Calculations on a film of Ga on a-Al₂O₃ with DFT-r2SCAN (remark: a learned potential made the glass) yield a vacuum work function of the separated metal slab of 4.217 eV and an ideal work of separation with unrelaxed surfaces of 0.748 J/m2.